| formula | symmetry | method | volume [Å³ per atom] |
|---|---|---|---|
| Hf₂Mn₃Ge | P6₃/mmc, no. 194 | DFT-r2SCAN | 16.1 |